Simulation summary

crystal & symmetry & system & functional & result \\
\hline
Pd2Au & I4/mmm & - & r2SCAN meta-GGA & electronic density of states near the Fermi level (within about 0.4 eV) 1.173 states/eV per atom \\
La4Ni3O8 & I4/mmm & Li substituting for Ni (site 1 of 2), 1 in 6 & r2SCAN meta-GGA & electronic density of states near the Fermi level (within about 0.4 eV) 0.073 states/eV per atom; spin polarization around the Fermi energy 40.18 %; cell spin magnetic moment 3 μB; largest on-site spin moment 0.820 μB \\
Ni3Sb & I4/mmm & - & TASK & electronic density of states near the Fermi level (within about 0.4 eV) 0.698 states/eV per atom \\
Ti5Te4 & I4/m & - & HSE06 hybrid DFT & electronic density of states near the Fermi level (within about 0.4 eV) 0.571 states/eV per atom \\
Ni8Sn2Sb & Immm & - & r2SCAN+rVV10 & electronic density of states near the Fermi level (within about 0.4 eV) 0.750 states/eV per atom \\
TaW2S4Se2 & - & Sb(Ta) in a sheet, 1 in 5 & GGA-PBEsol & electronic density of states near the Fermi level (within about 0.4 eV) 0.261 states/eV per atom \\
La2ZrRh4Sb3 & P-4m2 & neutral Va(Rh) (site 1 of 3), 30-atom cell & GGA-PBEsol & electronic density of states near the Fermi level (within about 0.4 eV) 0.702 states/eV per atom \\
Nb6Mo5Al & C2/m & Zr(Nb) (next to 2 Al, 6 Mo and 6 Nb), 1 in 12 & GGA-PBEsol & electronic density of states near the Fermi level (within about 0.4 eV) 0.672 states/eV per atom \\